Calculations on tetragonal CaLa2Ta2N6 (I4/mmm) with r2SCAN yield a max. polar LO freq. of 832 1/cm.
With r2SCAN+U and HSE06, we obtain for tetragonal Sr2MnO3F (P4/nmm) a max. polar LO freq. of 736 1/cm.
Calculations on orthorhombic Bi2CuScS5 (Cmc2_1) with r2SCAN yield a max. polar LO freq. of 335 1/cm.
With r2SCAN+rVV10 and HSE06, we obtain for Rb2CuCl4 (Cmce) a max. polar LO freq. of 315 1/cm.